Formula	Case	Theory	Remark	Shortest Rh-Rh distance in the cluster [Å]	Distance to the nearest surface H atom [Å]	Σq_Bader over the cluster atoms [e]	Σm_Hirshfeld over the cluster atoms (spin only) [Bohr magnetons]	E_adh (vs. isolated cluster at its as-adsorbed geometry, positive if bound) [eV]
cluster of 2 rhodium atoms on a silanized, (101)-oriented α-cristobalite SiO₂ substrate with 2.4 trimethylsilyloxy and 2.4 OH groups per square nanometre	minimum-energy surface-parallel geometry	r2SCAN+rVV10	may include a change of the surface itself; an atom lies within the surface; the flat form isn't level	2.52	1.66	0.16	0.0	2.26